First-principles data

Sn6Si3Ge (space group Imm2, orthorhombic) by GGA-PBEsol → empirical Vickers hardness estimate 4.277 GPa, longitudinal wave speed cL in a polycrystal 4.256 km s⁻¹, vt (polycrystal) 2.370 km s⁻¹, ΘD (elastic) 256.9 K
Al5Ga3P4As4 (space group Cm, monoclinic) by GGA-PBEsol → empirical Vickers hardness estimate 6.177 GPa, longitudinal wave speed cL in a polycrystal 5.891 km s⁻¹, vt (polycrystal) 3.361 km s⁻¹, ΘD (elastic) 396.9 K
Al5PSbAs3 (space group Cm, monoclinic) by GGA-PBEsol → empirical Vickers hardness estimate 5.724 GPa, longitudinal wave speed cL in a polycrystal 5.777 km s⁻¹, vt (polycrystal) 3.239 km s⁻¹, ΘD (elastic) 374.4 K
Al5InP2As3Sb (space group Pmm2) by GGA-PBEsol → empirical Vickers hardness estimate 5.559 GPa, longitudinal wave speed cL in a polycrystal 5.574 km s⁻¹, vt (polycrystal) 3.102 km s⁻¹, ΘD (elastic) 357.5 K
AlGa2B3N6 (space group P31m) by GGA-PBEsol → empirical Vickers hardness estimate 21.27 GPa, longitudinal wave speed cL in a polycrystal 9.687 km s⁻¹, vt (polycrystal) 5.508 km s⁻¹, ΘD (elastic) 895.7 K
GaAl3AsPSb2 (space group Cm, monoclinic) by GGA-PBEsol → empirical Vickers hardness estimate 5.302 GPa, longitudinal wave speed cL in a polycrystal 5.161 km s⁻¹, vt (polycrystal) 2.913 km s⁻¹, ΘD (elastic) 329.5 K